Q: What does LAK on r2SCAN geometries give for an O atom (bonded to 2 In, 1 Ga and 1 Zn; 2.85 Å from the defect) at an O vacancy (charge 0; the missing O was bonded to 2 In and 2 Zn; nearest metals Zn at 1.5 Å, Zn at 1.9 Å, In at 1.9 Å, In at 2.4 Å and Ga at 3.5 Å) in amorphous InGaZnO4 (cooled at 270 K/ps) (remark: such values missed their lab check; a learned potential made the glass)?
A: The quadrupole coupling C_Q of ¹⁷O is -1.69 MHz.